Computed values

With r²SCAN, we obtain for a (001) slab of triclinic SrCaCu(PO$_4$)$_2$ (#2) (outermost layer Sr, subsurface 2 O) a calculated E$_g$(surface) of 1.74 eV.
With r²SCAN+rVV10, we obtain for a (-111) slab of triclinic BiTe$_2$Br$_4$ (#2) (outermost layer Br, subsurface Br and Br) a calculated E$_g$(surface) of 1.10 eV.
With r²SCAN+rVV10, we obtain for a (100) slab of monoclinic Sb$_2$Se$_3$ (#12) (outermost layer Se, subsurface Sb) a calculated E$_g$(surface) of 0.60 eV.
Calculations on the (10-11) surface of AgF (P63/mmc) (ending in half a plane of F over Ag) with r²SCAN yield a calculated E$_g$(surface) of 0.24 eV.
With r²SCAN+rVV10, we obtain for the (001) surface of Ba5P4 (Cmce) (ending in 2 Ba over P) a calculated E$_g$(surface) of 0.77 eV.
With r²SCAN+U, we obtain for the (010) surface of MnFeSi2O6 (C2/c) (ending in half a plane of Fe over 2 O) a calculated E$_g$(surface) of 2.54 eV.
With r²SCAN+U, we obtain for the (01-12) surface of MgCrF6 (R-3) (ending in F over 2 F) a calculated E$_g$(surface) of 0.67 eV.
Calculations on a (10-10) slab of trigonal TlMnAs$_3$S$_6$ (#159) (outermost layer a half-occupied layer of S, subsurface S, As, Tl, As, S, 2 S, As, S, 2 Mn, S, As, 2 S, S, As, Tl, As, S, 2 S and S) with r²SCAN yield a calculated E$_g$(surface) of 1.60 eV.
Calculations on a (10-1) slab of monoclinic Sr$_2$YRuO$_6$ (#14) (outermost layer O, subsurface O and O) with r²SCAN yield a calculated E$_g$(surface) of 0.96 eV.
Calculations on a (11-1) slab of monoclinic CrSnO$_4$ (#14) (outermost layer O, subsurface O and Cr$_2$Sn$_2$O$_4$) with r²SCAN yield a calculated E$_g$(surface) of 0.00 eV.
Calculations on a (100) slab of orthorhombic Sr$_4$(CN$_2$)N$_2$ (#62) (outermost layer Sr, subsurface N, N and Sr) with r²SCAN (remark: The ionisation energy lies outside the usual range, so it may be wrong) yield a calculated E$_g$(surface) of 0.42 eV.
Calculations on the (100) surface of rock-salt YN (Fm-3m) (ending in YN over YN) with r²SCAN yield a calculated E$_g$(surface) of 0.58 eV.